Fe3Pt6MnNi2 (C2/m) was studied in DFT-PBEsol (remark: not the ground state), where its bulk modulus equals 226 GPa.

Sc5SnTe5 (C2/m) was studied in SevenNet-l3i5 (machine-learned potential), where its bulk modulus equals 45 GPa.